Formula	Symmetry	Method	Result	measured
TaLaSiO6	P312	r²SCAN	mass per unit volume 6.49 g cm⁻³; decomposition energy ΔE_d (compound minus competing phases) 99 meV/atom; E_coh per atom 6.99 eV atom⁻¹	-
AlBr2O4(ClO2)	C2	r²SCAN	mass per unit volume 2.95 g cm⁻³; E_coh per atom 2.96 eV atom⁻¹	-
Ti2CsAs2H	P4/mmm	r2SCAN+rVV10	mass per unit volume 4.82 g cm⁻³; decomposition energy ΔE_d (compound minus competing phases) 69 meV/atom; E_coh per atom 3.96 eV atom⁻¹; density of states at the Fermi level 0.51 per eV per atom	-
LiScC2N4	C2/m	r2SCAN+D4	mass per unit volume 2.45 g cm⁻³; decomposition energy ΔE_d (compound minus competing phases) -21 meV/atom	-
ScReSi	P-62m	GGA-PBE	mass per unit volume 8.99 g cm⁻³; decomposition energy ΔE_d (compound minus competing phases) 26 meV/atom; E_coh per atom 6.10 eV atom⁻¹; density of states at the Fermi level 0.96 per eV per atom	-
Al2Ac2I	P63/mmc	r2SCAN+rVV10	mass per unit volume 6.56 g cm⁻³; decomposition energy ΔE_d (compound minus competing phases) -46 meV/atom; E_coh per atom 4.20 eV atom⁻¹; density of states at the Fermi level 0.34 per eV per atom	-
As4S	Pmma	r2SCAN+rVV10	mass per unit volume 4.24 g cm⁻³; decomposition energy ΔE_d (compound minus competing phases) 61 meV/atom; E_coh per atom 3.07 eV atom⁻¹	As4S (duranusite, Pmna): density = 4.53 g/cm³
rock-salt potassium bromide	Fm-3m	r2SCAN+rVV10	mass per unit volume 2.83 g cm⁻³; decomposition energy ΔE_d (compound minus competing phases) -263 meV/atom; E_coh per atom 3.18 eV atom⁻¹	density = 2.747 g/cm³ (rock salt, single crystal, 300 K, X-ray density), cohesive energy = 2.94 eV per atom (NaCl structure)
Cs2Se3	Imm2	r2SCAN+rVV10	mass per unit volume 4.53 g cm⁻³; decomposition energy ΔE_d (compound minus competing phases) 28 meV/atom; E_coh per atom 2.92 eV atom⁻¹	-
Rh2ZnAl	Fm-3m	r²SCAN	mass per unit volume 9.37 g cm⁻³; decomposition energy ΔE_d (compound minus competing phases) 6 meV/atom; E_coh per atom 4.84 eV atom⁻¹; density of states at the Fermi level 0.26 per eV per atom	-
thallium(I) fluoride (TlF)	Imm2	r2SCAN+rVV10	mass per unit volume 9.06 g cm⁻³; decomposition energy ΔE_d (compound minus competing phases) 25 meV/atom; E_coh per atom 3.48 eV atom⁻¹	TlF (Pbcm): density = 8.23 g/cm³ (277 K), cohesive energy = 582 kJ/mol, or 3.02 eV per atom (heats of formation)
SnTi2	P63/mmc	GGA-PBEsol	mass per unit volume 6.71 g cm⁻³; density of states at the Fermi level 0.32 per eV per atom	-
SrCa2CdO4	Cmmm	r²SCAN	mass per unit volume 4.97 g cm⁻³; decomposition energy ΔE_d (compound minus competing phases) 30 meV/atom; E_coh per atom 4.94 eV atom⁻¹	-
AlCuNa2Sb2	P-4m2	r²SCAN	mass per unit volume 4.50 g cm⁻³; decomposition energy ΔE_d (compound minus competing phases) 45 meV/atom; E_coh per atom 2.82 eV atom⁻¹; density of states at the Fermi level 0.02 per eV per atom	-
CsIO2F2	Cmcm	r2SCAN+rVV10	mass per unit volume 3.88 g cm⁻³; decomposition energy ΔE_d (compound minus competing phases) 61 meV/atom; E_coh per atom 3.16 eV atom⁻¹	-
Al2YGe2	P-3m1	r²SCAN	mass per unit volume 4.62 g cm⁻³; decomposition energy ΔE_d (compound minus competing phases) -22 meV/atom; E_coh per atom 4.30 eV atom⁻¹; density of states at the Fermi level 0.30 per eV per atom	-
NaPdH	P-6m2	r²SCAN	mass per unit volume 5.39 g cm⁻³; decomposition energy ΔE_d (compound minus competing phases) 61 meV/atom; E_coh per atom 2.72 eV atom⁻¹; density of states at the Fermi level 0.16 per eV per atom	-
In4MgLi	P4/mmm	GGA-PBE	mass per unit volume 5.69 g cm⁻³; decomposition energy ΔE_d (compound minus competing phases) 0 meV/atom; E_coh per atom 2.19 eV atom⁻¹; density of states at the Fermi level 0.46 per eV per atom	-
LaRu2CP	Cmcm	r²SCAN	mass per unit volume 8.17 g cm⁻³; decomposition energy ΔE_d (compound minus competing phases) 17 meV/atom; E_coh per atom 6.22 eV atom⁻¹; density of states at the Fermi level 0.33 per eV per atom	-
FeCu2Ca3N4	P-4m2	GGA-PBEsol	mass per unit volume 4.39 g cm⁻³; density of states at the Fermi level 0.42 per eV per atom	-
MgBi2Te3I2	P-3m1	r2SCAN+rVV10	mass per unit volume 6.30 g cm⁻³; decomposition energy ΔE_d (compound minus competing phases) 13 meV/atom; E_coh per atom 2.78 eV atom⁻¹	-
elpasolite LaNaCs2F6	-	r²SCAN	mass per unit volume 4.54 g cm⁻³; decomposition energy ΔE_d (compound minus competing phases) 21 meV/atom; E_coh per atom 4.70 eV atom⁻¹	-
ZrKS2	R-3m	r2SCAN+rVV10	mass per unit volume 3.64 g cm⁻³; decomposition energy ΔE_d (compound minus competing phases) -1 meV/atom; E_coh per atom 5.05 eV atom⁻¹; density of states at the Fermi level 0.40 per eV per atom	-
KBe2Sb2	I4/mmm	r2SCAN+rVV10	mass per unit volume 4.26 g cm⁻³; decomposition energy ΔE_d (compound minus competing phases) 38 meV/atom; E_coh per atom 3.05 eV atom⁻¹; density of states at the Fermi level 0.16 per eV per atom	-